Simulation summary

At the r2SCAN+rVV10 level, Ba3PtO4 (space group I4/mmm) (face: (1 1 0)) shows an average surface energy γ$_{avg}$ of the Wulff particle of 1.02 J m⁻², a proportion of the equilibrium particle surface occupied by the dominant facet type of 45 %, a degree of flatness of the equilibrium particle shape of 1.26, a crystal elongation from the Wulff construction of 1, a Wulff crystal sphericity of 0.96 and a nanoparticle formation energy (size 5 nm) of -2.205 eV/atom. At the r2SCAN level, cobalt titanium oxide (CoTiO$_3$) (space group #155) shows an average surface energy γ$_{avg}$ of the Wulff particle of 1.167 J m⁻², a degree of flatness of the equilibrium particle shape of 1.06, a crystal elongation from the Wulff construction of 1 and a nanoparticle formation energy (size 5 nm) of -2.328 eV/atom. At the r2SCAN+rVV10 level, zirconium gallium oxide (Zr$_3$GaO) (space group #62) shows an average surface energy γ$_{avg}$ of the Wulff particle of 2.034 J m⁻², a proportion of the equilibrium particle surface occupied by the dominant facet type of 17 %, a degree of flatness of the equilibrium particle shape of 1.01, a crystal elongation from the Wulff construction of 1.06, a Wulff crystal sphericity of 0.97 and a nanoparticle formation energy (size 5 nm) of -1.228 eV/atom. At the r2SCAN+rVV10 level, Ca$_2$Ag$_2$Hg intermetallic (space group #127) shows an average surface energy γ$_{avg}$ of the Wulff particle of 0.795 J m⁻², a proportion of the equilibrium particle surface occupied by the dominant facet type of 29 %, a degree of flatness of the equilibrium particle shape of 1, a crystal elongation from the Wulff construction of 1.06, a Wulff crystal sphericity of 0.96 and a nanoparticle formation energy (size 5 nm) of -0.179 eV/atom. According to r2SCAN, Ta3AlC2 (space group P63/mmc) has an average surface energy γ$_{avg}$ of the Wulff particle of 2.482 J m⁻², a proportion of the equilibrium particle surface occupied by the dominant facet type of 43 %, a degree of flatness of the equilibrium particle shape of 1, a crystal elongation from the Wulff construction of 1.2, a Wulff crystal sphericity of 0.92 and a nanoparticle formation energy (size 5 nm) of -0.387 eV/atom. At the LDA level, diamond-cubic Ge shows an average surface energy γ$_{avg}$ of the Wulff particle of 1.137 J m⁻², a degree of flatness of the equilibrium particle shape of 1, a crystal elongation from the Wulff construction of 1, a Wulff crystal sphericity of 0.98 and a nanoparticle formation energy (size 5 nm) of 0.193 eV/atom. As measured, it has a surface energy of 1.06 J/m² ({111} implied). At the r2SCAN level, calcium zinc phosphide (CaZn$_2$P$_2$) (space group #164) shows an average surface energy γ$_{avg}$ of the Wulff particle of 0.56 J m⁻², a proportion of the equilibrium particle surface occupied by the dominant facet type of 82 %, a degree of flatness of the equilibrium particle shape of 1.065, a crystal elongation from the Wulff construction of 1, a Wulff crystal sphericity of 0.84 and a nanoparticle formation energy (size 5 nm) of -0.753 eV/atom. According to r2SCAN+rVV10, NiZnGa intermetallic (space group #129) has an average surface energy γ$_{avg}$ of the Wulff particle of 1.28 J m⁻², a proportion of the equilibrium particle surface occupied by the dominant facet type of 43 %, a degree of flatness of the equilibrium particle shape of 1.038, a crystal elongation from the Wulff construction of 1, a Wulff crystal sphericity of 0.90 and a nanoparticle formation energy (size 5 nm) of -0.070 eV/atom.